Computed values

| Formula | Space group | Functional | Remark | Formation energy [eV per atom] |
|---|---|---|---|---|
| Hf4TaN4 | I4/m | WC | doubtful: it includes the strain energy of another functional's geometry | -1.86 |
| Ag2Ga2Te3Se | Fmm2 | r²SCAN | - | -0.35 |
| Sc6AlGaO | F-43m | SCAN+rVV10 | - | -1.03 |
| Y4CTe2 | C2/m | PET-OMAD-S (machine-learned potential) | - | -0.98 |
| PdNiAu2Sn6 | P21/c | GGA-PBEsol | - | -0.25 |
| LaYSc2Zn2In2 | P-4m2 | r2SCAN+SOC | - | -0.41 |
| Sr2Ag | C2/m | PET-OMat-S (machine-learned potential) | - | -0.22 |
| LuTaO4 | C2/m | r²SCAN | - | -3.46 |
| Fe3Al2Si | P63/mmc | GGA-PBEsol | - | -0.40 |
| LaPd7As2 | I4/mmm | HSE | doubtful: it includes the strain energy of another functional's geometry | -0.73 |
| Ta7V6 | R-3m | r²SCAN | - | -0.06 |
| CuGa4 | P3121 | HSE | doubtful: it includes the strain energy of another functional's geometry | 0.00 |
| Ca8PtIn2 | C2/m | HSE | doubtful: it includes the strain energy of another functional's geometry | -0.42 |
| MnNi2Ga3 | P4/mmm | PET-OMat-S (machine-learned potential) | - | -0.29 |
| MgZr2As2 | P4/mbm | DFT-LDA | doubtful: it includes the strain energy of another functional's geometry | -0.90 |
| Pt2Co3Rh5Ni6 | Fmm2 | GGA-PBEsol | - | 0.04 |